{"formula": "triclinic RbNaPb2Se3", "sg": "P-1", "xc": "r2SCAN+rVV10", "cell volume per atom [A^3/atom]": 31.6}